compound	symmetry	system	theory	result
Mg2HgTe3	Cc, #9	(010)-oriented surface	r²SCAN	E_vac − E_VBM 5.85 eV
TeBr	C2/m, #12	-	r2SCAN+rVV10	heat of formation -0.25 eV per atom
CaTi3Bi4	Fmmm, #69	(001)-oriented surface	r²SCAN	WF 3.33 eV
InV3O8	P1, #1	-	r2SCAN+U	atomic volume 12.4 Å³/atom